First-principles data

| Compound | Case | Theory | Remark | Result |
|---|---|---|---|---|
| a-Si3N4 surface bearing 4.3 NH2 groups and 4.3 NH groups per nm² | reaction [C5H9O2]* + HfCp(NMe2)3 → NMe2* + [C5H9O2]Hf(C5H5)(NMe2)2 (HfCp(NMe2)3 = (cyclopentadienyl)tris(dimethylamido)hafnium) at a full inhibitor layer of pivalic acid (bound by tBuCOOH + NH2* → C5H9O2* + NH3; 3.4 per nm²), less one molecule per cell,, 1.16 nm² cell, gas at 10 Pa | transition-state theory on r2SCAN+rVV10 | not checked against measurements; from a constrained structure, not a true saddle; its edge-sharing tetrahedra may be unusually reactive; one patch of a glass that a learned potential made; the final products' energy is unknown; the slab has a lower form; with estimated vibrations | log10 of the site-normalized net reaction rate in s⁻¹ at 150 °C, with competing channels neglected -48.1; log10 of the site-normalized net reaction rate in s⁻¹ at 250 °C, with competing channels neglected -39.7; log10 of the site-normalized net reaction rate in s⁻¹ at 350 °C, with competing channels neglected -34.0 |
| amorphous HfO2 with 6.7×10¹⁴ OH/cm² | reaction O-H* + Ru(EtCp)2 → O-Ru(EtCp)* + EtCpH (Ru(EtCp)2 = bis(ethylcyclopentadienyl)ruthenium) at a full inhibitor layer of (dimethylamino)trimethylsilane (bound by SiMe3(NMe2) + H* → SiC3H9* + C2H7N; 2.5 per nm²), 1.19 nm² cell, gas at 10 Pa | transition-state theory on r2SCAN+rVV10 | not checked against measurements; an unconfirmed saddle; one patch of a glass that a learned potential made; with estimated vibrations | log10 of the site-normalized net reaction rate in s⁻¹ at 150 °C, with competing channels neglected -28.7; log10 of the site-normalized net reaction rate in s⁻¹ at 250 °C, with competing channels neglected -23.6; log10 of the site-normalized net reaction rate in s⁻¹ at 350 °C, with competing channels neglected -20.1 |
| clean Cu(111) | reaction [C5H4N]* + Hf(OtBu)4 → OtBu* + [C5H4N]Hf(OtBu)3* (Hf(OtBu)4 = tetrakis(tert-butoxo)hafnium) at a full inhibitor layer of pyridine (bound by pyridine → C5H4N* + ½ H2; 4.7 per nm²), 1.48 nm² cell, gas at 10 Pa | transition-state theory on rev-vdW-DF2//r2SCAN+rVV10 | not checked against measurements; a surface atom is drawn up, over an unknown barrier; from a constrained structure, not a true saddle; the final products' energy is unknown; with estimated vibrations | log10 of the site-normalized net reaction rate in s⁻¹ at 150 °C, with competing channels neglected -51.9; log10 of the site-normalized net reaction rate in s⁻¹ at 250 °C, with competing channels neglected -42.9; log10 of the site-normalized net reaction rate in s⁻¹ at 350 °C, with competing channels neglected -36.7 |
| amorphous Ta2O5 with 4.7×10¹⁴ OH/cm² | reaction [C2H5O]* + MoCl5 → Cl* + [C2H5O]MoCl4 at a full inhibitor layer of ethanol (bound by EtOH + OH* → C2H5O* + H2O; 4.7 per nm²), less one molecule per cell,, 1.27 nm² cell, gas at 10 Pa | transition-state theory on rev-vdW-DF2//r2SCAN+rVV10 | not checked against measurements; from a constrained structure, not a true saddle; in the adsorbed product the ligand only bridges to the surface; one patch of a glass that a learned potential made; the separated products may be too high; the slab has a lower form; the top may be a constrained point on the way into the layer; with estimated vibrations | log10 of the site-normalized net reaction rate in s⁻¹ at 250 °C, with competing channels neglected 0.7; log10 of the site-normalized net reaction rate in s⁻¹ at 400 °C, with competing channels neglected 0.4; log10 of the site-normalized net reaction rate in s⁻¹ at 550 °C, with competing channels neglected 0.3 |
| clean Ru(0001) | reaction [C4H9S]* + Ru(EtCp)(dmpd) → dmpd* + [C4H9S]Ru(EtCp) (Ru(EtCp)(dmpd) = (2,4-dimethylpentadienyl)(ethylcyclopentadienyl)ruthenium) at a full inhibitor layer of butanethiol (bound by BuSH → C4H9S* + ½ H2; 5.7 per nm²), less one molecule per cell,, 1.57 nm² cell, gas at 10 Pa | transition-state theory on optB88-vdW//r2SCAN+rVV10 | not checked against measurements; a higher saddle may lie on the way; from a constrained structure, not a true saddle; the separated products may be too high; with estimated vibrations | log10 of the site-normalized net reaction rate in s⁻¹ at 150 °C, with competing channels neglected -34.2; log10 of the site-normalized net reaction rate in s⁻¹ at 250 °C, with competing channels neglected -27.2; log10 of the site-normalized net reaction rate in s⁻¹ at 350 °C, with competing channels neglected -22.6 |
| amorphous SiO2 with 4.1 OH per nm² | reaction O-H* + Hf(NMe2)4 → O-Hf(NMe2)3* + HNMe2 (Hf(NMe2)4 = tetrakis(dimethylamido)hafnium) at a full inhibitor layer of benzotriazole (bound by benzotriazole + OH* → C6H4N3* + H2O; 2.1 per nm²), 1.45 nm² cell, gas at 10 Pa | transition-state theory on HSE06-D3(BJ)//r2SCAN+rVV10 | not checked against measurements; one patch of a glass that a learned potential made; the slab has a lower form; with estimated vibrations | log10 of the site-normalized net reaction rate in s⁻¹ at 150 °C, with competing channels neglected -2.5; log10 of the site-normalized net reaction rate in s⁻¹ at 250 °C, with competing channels neglected -2.9; log10 of the site-normalized net reaction rate in s⁻¹ at 350 °C, with competing channels neglected -3.2 |
| clean (100)-oriented TiN surface | reaction MoO2Cl2 → MoO2Cl2* (between the inhibitors) at a full inhibitor layer of 1-hexyne (bound by BuCCH → C6H9* + ½ H2; 5.6 per nm²), less one molecule per cell,, 1.78 nm² cell, gas at 10 Pa | transition-state theory on rev-vdW-DF2//r2SCAN+rVV10 | not checked against measurements; from a constrained structure, not a true saddle; the top may be a constrained point on the way into the layer; with estimated vibrations | log10 of the site-normalized net reaction rate in s⁻¹ at 250 °C, with competing channels neglected -0.3; log10 of the site-normalized net reaction rate in s⁻¹ at 400 °C, with competing channels neglected -0.4; log10 of the site-normalized net reaction rate in s⁻¹ at 550 °C, with competing channels neglected -0.3 |
| clean Mo(110) | reaction SiMe3(NHSiMe3) → hmds* + H* (by N-H scission; SiMe3(NHSiMe3) = hexamethyldisilazane), 1.12 nm² cell, gas at 10 Pa | transition-state theory on optB88-vdW//r2SCAN+rVV10 | r2SCAN+rVV10 missed its lab check on sticking probabilities; assumes that the H is carried off; with estimated vibrations | log10 of the site-normalized net reaction rate in s⁻¹ at 150 °C, with competing channels neglected 0.7; log10 of the site-normalized net reaction rate in s⁻¹ at 250 °C, with competing channels neglected 0.1; log10 of the site-normalized net reaction rate in s⁻¹ at 350 °C, with competing channels neglected -0.2; log10 of the site-normalized net reaction rate in s⁻¹ at 450 °C, with competing channels neglected -0.4 |
| bare W(110) | reaction HfCp2Me2 → Hf(C5H5)2Me* + Me* (HfCp2Me2 = bis(cyclopentadienyl)dimethylhafnium) at a full inhibitor layer of acetic acid (bound by AcOH → C2H3O2* + ½ H2; 7.4 per nm²), 1.48 nm² cell, gas at 10 Pa | transition-state theory on rev-vdW-DF2//r2SCAN+rVV10 | not checked against measurements; from a constrained structure, not a true saddle; the final products' energy is unknown; with estimated vibrations | log10 of the site-normalized net reaction rate in s⁻¹ at 150 °C, with competing channels neglected -84.4; log10 of the site-normalized net reaction rate in s⁻¹ at 250 °C, with competing channels neglected -69.0; log10 of the site-normalized net reaction rate in s⁻¹ at 350 °C, with competing channels neglected -58.6 |
| amorphous Al2O3 with 7.2×10¹⁴ OH/cm² | reaction O-H* + MoO2Br2 → O-MoO2Br* + HBr at a full inhibitor layer of (dimethylamino)trimethylsilane (bound by SiMe3(NMe2) + H* → SiC3H9* + C2H7N; 2.7 per nm²), less one molecule per cell,, 1.11 nm² cell, gas at 10 Pa | transition-state theory on optB88-vdW//r2SCAN+rVV10 | not checked against measurements; one patch of a glass that a learned potential made; the slab has a lower form; with estimated vibrations | log10 of the site-normalized net reaction rate in s⁻¹ at 250 °C, with competing channels neglected 4.1; log10 of the site-normalized net reaction rate in s⁻¹ at 400 °C, with competing channels neglected 4.1; log10 of the site-normalized net reaction rate in s⁻¹ at 550 °C, with competing channels neglected 4.0 |
| amorphous TiO2 with 4.1×10¹⁴ OH/cm² | reaction RuCpEt(CO)2 → Ru(C5H5)Et(CO)* + CO (RuCpEt(CO)2 = dicarbonyl(cyclopentadienyl)(ethyl)ruthenium), 1.46 nm² cell, gas at 10 Pa | transition-state theory on rev-vdW-DF2//r2SCAN+rVV10 | this method missed its lab check on sticking probabilities; one patch of a glass that a learned potential made; with estimated vibrations | log10 of the site-normalized net reaction rate in s⁻¹ at 150 °C, with competing channels neglected -16.7; log10 of the site-normalized net reaction rate in s⁻¹ at 250 °C, with competing channels neglected -13.8; log10 of the site-normalized net reaction rate in s⁻¹ at 350 °C, with competing channels neglected -11.8; log10 of the site-normalized net reaction rate in s⁻¹ at 450 °C, with competing channels neglected -10.3 |
| hydroxylated monoclinic ZrO2(-111), with 4.5 bridging OH per nm² | reaction O-H* + Ru(EtCp)2 → O-Ru(EtCp)* + EtCpH (Ru(EtCp)2 = bis(ethylcyclopentadienyl)ruthenium) at a full inhibitor layer of aniline (bound by aniline + OH* → C6H6N* + H2O; 2.3 per nm²), 1.33 nm² cell, gas at 10 Pa | transition-state theory on ωB97M-V//r2SCAN+rVV10 | not checked against measurements; from a constrained structure, not a true saddle; with estimated vibrations | log10 of the site-normalized net reaction rate in s⁻¹ at 150 °C, with competing channels neglected -15.9; log10 of the site-normalized net reaction rate in s⁻¹ at 250 °C, with competing channels neglected -13.2; log10 of the site-normalized net reaction rate in s⁻¹ at 350 °C, with competing channels neglected -11.4 |